Simulation summary

At the DFT-LDA level, TaNb3Pt (Cm) (remark: doubtful: it includes the strain energy of another functional's geometry) shows a formation energy referenced to the I4/m phases of Ta4Pt and Nb4Pt of -1.839 meV per atom.